DFT results

## orthorhombic CaLa<sub>3</sub>AlSi<sub>5</sub> (space group Amm2, #38)
r²SCAN results
crystallographic density D<sub>x</sub>: 4.43 g/cm3
decomposition energy (negative if stable): 35 meV per atom
cohesive energy: 4.77 eV atom⁻¹
density of states at the Fermi energy: 0.52 per eV per atom

## monoclinic Pt<sub>4</sub>PbAs<sub>4</sub>P<sub>2</sub> (space group Cc, #9)
r²SCAN results
crystallographic density D<sub>x</sub>: 10.88 g/cm3
decomposition energy (negative if stable): 15 meV per atom
cohesive energy: 4.56 eV atom⁻¹
density of states at the Fermi energy: 0.08 per eV per atom

## NiSe2 (space group Pnnm)
r²SCAN+rVV10 results
crystallographic density D<sub>x</sub>: 6.71 g/cm3
cohesive energy: 3.75 eV atom⁻¹
density of states at the Fermi energy: 0.456 per eV per atom
observed: NiSe2 (Pa-3): density = 6.7948 g/cm³ (300 K)

## orthorhombic Bi<sub>2</sub>O<sub>2</sub>S (space group Pnnm, #58)
r²SCAN+rVV10 results
crystallographic density D<sub>x</sub>: 9.09 g/cm3
decomposition energy (negative if stable): -45 meV per atom
cohesive energy: 3.89 eV atom⁻¹